Computed values

the reaction Al(CH3)2Cl* → Al(CH3)Cl* + CH3* on Al-terminated RuAl(100) precovered with 1.9 dmbd per nm², 1.61 nm² cell, dmbd: 2,3-dimethylbutadiene
functional: RPBE//rev-vdW-DF2
activation barrier from the adsorbed reactant: 0.81 eV
energy of the transition state relative to the gas-phase reactant: 0.78 eV

amorphous multicomponent oxide with In, Ga and Zn cations in a mole ratio of 1:1:4, Zn atom (bonded to 4 O; 2.79 Å from the defect) at interstitial H (charge -1; as a hydroxyl; nearest metals Zn at 2.4 Å, Ga at 2.6 Å, Zn at 2.6 Å, Ga at 2.7 Å and Zn at 2.8 Å)
functional: HSE06 on r2SCAN geometries
remark: such values missed their lab check; a learned potential made the glass; the structure isn't a minimum in HSE06; it may ionize in a larger cell; metals trap two of the electrons, and in HSE06 such forms are almost never as stable as charge +1; includes a lasting rearrangement of the glass
quadrupole coupling C_Q of ⁶⁷Zn: 39.0 MHz

monoclinic hafnium oxide in P21/c, Mg dopant on a Hf site, q = +1, 1 unpaired spin, defect density 1e20 cm⁻³, without phonon-carrier scattering
functional: HSE06 (partly with r2SCAN force constants) + T-matrix and Boltzmann transport
remark: the same calculation in r2SCAN missed its lab check on dopants that give free carriers; leaves out scattering by the defect's spin or reorientation; the host's anharmonic force constants fit less well than usual
mean phonon-defect scattering rate from the mass change alone (1.5 THz): 0.73 ns⁻¹
mean phonon-defect scattering rate from the mass change alone (2 THz): 2.2 ns⁻¹
mean phonon-defect scattering rate from the mass change alone (3 THz): 13 ns⁻¹
mean phonon-defect scattering rate from the mass change alone (4 THz): 37 ns⁻¹
mean phonon-defect scattering rate from the mass change alone (6 THz): 51 ns⁻¹
mean phonon-defect scattering rate from the mass change alone (8 THz): 19 ns⁻¹

trigonal tantalum hemicarbide in P-3m1, F bound to the Ta vacancy, F coordination: 3 Ta, vacancy E_f included, F ref.: HF with H2 evolved, Ta ref.: pure element
functional: PBEsol on rescaled r2SCAN geometries
remark: not checked against measurements
solution energy (without zero-point energy): 4.78 eV
solution energy (with zero-point energy from r2SCAN): 4.73 eV